First-principles data

Task: estimate the HSE06 result for Mn(H₂PO₄)₂·2H₂O in P2₁/c.
Answer: electronic permittivity 2.41, refractive index 1.55, birefringence 0.069, reflectance below the gap 0.047 and electronic polarisability 14.6 Å³ per formula unit